Computed values

According to r2SCAN+rVV10 shifted to the HSE06 gap, RuOF2 (Immm) has an ε∞ of 12.6, a direct absorption onset at α = 1 μm⁻¹ of 2.32 eV, a theoretical energy difference ΔE (absorption onset minus band gap) of 0.10 eV, a direct absorption onset at α = 10 μm⁻¹ of 2.37 eV, an α_dir(589 nm) of 0.00 per μm and a theoretical maximum power conversion efficiency of a 0.5 μm thick solar cell from direct absorption of 15.7 %.

According to r2SCAN+rVV10 shifted to the HSE06 gap, NaSnN (P63mc) has a long-wavelength index of refraction of 2.67, an ε∞ of 7.10, a n at 589 nm of 3.04, a double refraction at long wavelengths of 0.347, a 589 nm birefringence of 0.403 and a direct absorption onset at α = 1 μm⁻¹ of 2.29 eV.

According to r2SCAN meta-GGA, orthorhombic Sn3Rh7B2 (Cmmm) has a number of 2p electrons per boron atom in filled states of 2.3 and a centroid of the occupied B 2p PDOS (EF = 0) of -5.27 eV.

At the r2SCAN meta-GGA level, Bi2CrO6 (Aea2) shows a number of 2p electrons per oxygen atom in filled states of 4.8 and an occupied O 2p band center relative to the valence band maximum of -2.72 eV.

At the r2SCAN meta-GGA level, tetragonal Ni4CaSbAs2 (P4/mmm) shows a Vzz at the Ca nucleus of -0.98 ×10²¹ V/m², a Ca-site field-gradient asymmetry parameter of 0.00, a modulus of the calcium nuclear quadrupole coupling e²Qq/h of 0.964 MHz, a highest Ca NQR frequency of 0.207 MHz, a Vzz at the Ni nucleus of -2.68 ×10²¹ V/m² and a Ni-site field-gradient asymmetry parameter of 0.24.

According to r2SCAN+U+rVV10, Cu(HSeO3)2·2H2O (P21/c) has a Néel temperature of 7.3 K, a mean-field estimate of the ordering temperature of 16 K, a Curie–Weiss temperature of -16 K, a magnon band width of 8.5 meV, a max. magnon speed of 5.7 km/s and a lowest magnon propagation speed of 0.33 km/s.

At the r2SCAN meta-GGA level, tetragonal Pt2LaSi2 (P4/nmm) shows a C11 of 242 GPa, a C12 of 78.3 GPa, a C13 of 126 GPa, a C33 of 228 GPa, a C44 of 77.8 GPa and a C66 of 22.9 GPa.

According to r2SCAN+rVV10, monoclinic C12H9Cl2CuN3S (Cc) has a number of 3d electrons per copper atom in filled states of 9.3, an occupied Cu 3d band center relative to the valence band maximum of -2.89 eV, a number of 2p electrons per carbon atom in filled states of 2.6, an occupied C 2p band center relative to the valence band maximum of -5.83 eV, a number of 2p electrons per nitrogen atom in filled states of 3.4 and an occupied N 2p band center relative to the valence band maximum of -6.02 eV.

At the r2SCAN+rVV10 level, C13H15Cl2NO (P21) shows a CBM effective mass of 10.00 m_0.

At the r2SCAN meta-GGA level, TaW5 (Cmmm) shows an average interband dielectric loss factor ε″ over the 800–2500 nm band of 32.

According to r2SCAN meta-GGA, tetragonal Ag3ScY2 (P4/mmm) has an interband ε2 at 3 eV of 6.7 and an interband ε2 at 5 eV of 5.2.

According to r2SCAN meta-GGA, orthorhombic Cu5Ca4P6 (Cmcm) has a D(EF) of 0.39 per eV per atom.

At the r2SCAN meta-GGA level, monoclinic WZrBaN4 (P2_1/m) shows a number of 5p electrons per barium atom in filled states of 6.0, an occupied Ba 5p band center relative to the valence band maximum of -11.91 eV, a number of 4d electrons per zirconium atom in filled states of 2.0, an occupied Zr 4d band center relative to the valence band maximum of -2.93 eV, a number of 5d electrons per tungsten atom in filled states of 3.6 and an occupied W 5d band center relative to the valence band maximum of -3.73 eV.

At the r2SCAN meta-GGA level, triclinic MoEuO4Br (P-1) shows a Drude plasma energy ħΩ_p of 0.89 eV, a √⟨v_F²⟩ of 1.16 ×10⁵ m/s, a λ × ρ0 of 178 ×10⁻¹⁶ Ω m², a lowest Drude plasma frequency of 0.12 eV, a maximum plasma frequency of 1.52 eV and a ρλ product along the best axis of 72.5 ×10⁻¹⁶ Ω m².

According to r2SCAN meta-GGA, Sc2SbN (P4/nmm) has an atomic volume of 18.7 Å^3/atom.

At the r2SCAN+rVV10 level, K3USb3Se8 (R-3m) shows an effective mass of conduction electrons within the a–b plane of 1.1 m_0 and a me* along c of 7.2 m_0.

According to r2SCAN meta-GGA, triclinic yttrium chromate(VI) (P-1) has a hole effective mass mh* at 18° from the b* axis of 3.0 m_0 and a hole effective mass at 18° from the a axis of 18 m_0.

According to r2SCAN meta-GGA, tetragonal Pt2EuSi2 (P4/nmm) has a D(EF) of 0.68 per eV per atom.

At the r2SCAN meta-GGA level, Cu2CoSiS4 (Pmn21) shows a modulus of the cobalt nuclear quadrupole coupling e²Qq/h of 26.6 MHz, a highest Co NQR frequency of 5.64 MHz, a Vzz at the Si nucleus of 0.34 ×10²¹ V/m² and a Si-site field-gradient asymmetry parameter of 0.23.

According to r2SCAN meta-GGA, cubic BiCoSc (F-43m) has a net spin moment of 0.00 μ_B/atom.

At the r2SCAN meta-GGA level, hexagonal Rh6ZrGe3P (P-6m2) shows a 450 nm reflectance of 51 %, a 550 nm reflectance of 54 %, a 633 nm reflectance of 52 % and a 650 nm reflectance of 52 %.

According to r2SCAN meta-GGA, rhombohedral GaFe3C (R-3m) has a volume-normalised absorption cross-section of a small spherical particle in water over 400–700 nm of 12 μm²/μm³ and a volume-normalised absorption cross-section of a small spherical particle in water over 700–1350 nm of 6.2 μm²/μm³.

At the r2SCAN+U shifted to the HSE06 gap level, trigonal UMgRbBr6 (P-31c) shows a refractive index at 589 nm (E ⊥ c) of 1.80 and a refractive index n in the crystallographic c direction at λ = 589 nm of 1.76.

According to r2SCAN meta-GGA, hexagonal CmHTe (P-6m2) has a total magnetic moment of 0.00 μB per formula unit.

According to r2SCAN+rVV10, tetragonal HgCuAgGeSe4 (I-4) has a D(EF) of 0.005 per eV per atom.

According to r2SCAN meta-GGA, Ca3Ni8Pd (R-3m) has a first-neighbor distance r(Ni–Ni) of 2.38 Å, a NN Ni–Pd separation of 2.64 Å and a NN Ca–Ni separation of 2.86 Å.

According to r2SCAN+rVV10 shifted to the HSE06 gap, Sr2ZnP2 (Cmc21) has a na(589 nm) of 3.31, a refractive index for 589 nm light polarised parallel to the b-axis of 3.32 and a refractive index n in the crystallographic c direction at λ = 589 nm of 3.38.

At the r2SCAN+rVV10 level, Na2GeO2(OH)2·5H2O (P21) shows a hole effective mass at 7° from the a axis of 9.1 m_0, a hole effective mass along b of 22 m_0 and a hole effective mass mh* at 7° from the (001) normal of 32 m_0.

According to r2SCAN meta-GGA, orthorhombic Au3LaBa (Cmcm) has an interband ε2 at 3 eV of 6.0 and an interband ε2 at 5 eV of 6.8.

According to r2SCAN meta-GGA, TiPt14Cu (P4/mmm) has a D(EF) of 1.14 per eV per atom.

At the r2SCAN+rVV10 shifted to the HSE06 gap level, orthorhombic HfGeS3 (Pnma) shows a theoretical energy difference ΔE (absorption onset minus band gap) of 0.23 eV, a direct absorption onset at α = 10 μm⁻¹ of 2.82 eV, an α_dir(589 nm) of 0.71 per μm and a theoretical maximum power conversion efficiency of a 0.5 μm thick solar cell from direct absorption of 18.5 %.

According to r2SCAN meta-GGA, rhombohedral NpYb6O12 (R-3) has a VB effective density of states at 300 K of 1.1e+21 per cm³, a ΔE to next VB (same spin) of 0.00 eV and a separation of the valence-band edges of the two spin channels of 0.34 eV.